Simulation summary

| Formula | Space group | Theory | Mean atomic volume [Å³/atom] |
|---|---|---|---|
| AlAsB₂P₂ | I4̄m2, tetragonal | PBEsol | 15.0 |
| CsSnP | R3m | r2SCAN | 33.8 |